With DFT-r2SCAN, we obtain for a sulfur dopant on an oxygen site in Nb$_{2}$O$_{2}$F$_{3}$ (C2/c) (1 of 8 replaced) a density of states within about 0.4 eV of the Fermi level of 0.299 states/eV per atom.
Calculations on a neutral Li interstitial in Ga4N3P (Pmn21) (32-atom cell) with DFT-HSE06 yield a calculated widest gap near the Fermi level of 2.312 eV and a calculated gap between filled and empty levels of 0.000 eV.
With DFT-r2SCAN, we obtain for a (10$\bar{1}$1) slab of RaCa$_{2}$As$_{2}$ (P$\bar{3}$m1) (d$_{slab}$ = 11.2 Å) an ionization potential of 3.3 eV.
With DFT-r2SCAN, we obtain for an antimony dopant on a copper site in CuMoO$_{4}$-III (1 of 4 replaced) (remark: not the ground state) a lattice constant a of 4.666 Å, a lattice constant b of 4.947 Å, a lattice constant c of 5.729 Å, a mean distance from the doped site to its 4 nearest neighbours of 1.976 Å and a change in volume per atom of -0.904 %.